DFT results

1. reactant complex of the gas-phase protolysis SiH3N(CH3)2 + HCOOH → SiH2(N(CH3)2)(OCHO) + H2, multiplicity = 1: ωB97M-V//ωB97X-D3(BJ) (remark: not checked against measurements) enthalpy at 298 K relative to the separated reactants -36.6 kJ/mol
2. reactant complex of the gas-phase reaction Hf(CH3O)(MeCp)2(CH3) + C6H5OH → Hf(OC6H5)(CH3O)(MeCp)2 + CH4, singlet; second reactant: a molecular model of a phenolic hydroxyl; surface modeled: an oxidised carbon mask, or a resist: PBE0-D3(BJ)//ωB97X-D3(BJ) (remark: not checked against measurements) enthalpy at 298 K relative to the separated reactants -41.0 kJ/mol
3. intermediate local minimum on the potential energy surface for the gas-phase addition WO2Cl2 + NH3 → W(NH2O)(OH)Cl2, singlet, whose only reacting bonds are the old H-N and the new N-O: ωB97M-V//ωB97X-D3(BJ) (remark: not checked against measurements; strong spin-orbit coupling is left out) enthalpy at 298 K relative to the separated reactants 353.0 kJ/mol
4. reactant complex of the gas-phase abstraction Ir(MeCp)(chd) + H → Ir(cyclo[CH2CHCHCHCHCH])(MeCp) + H2, doublet; chd: 1,3-cyclohexadiene: ωB97M-V//ωB97X-D3(BJ) (remark: not checked against measurements) enthalpy at 298 K relative to the separated reactants -111.4 kJ/mol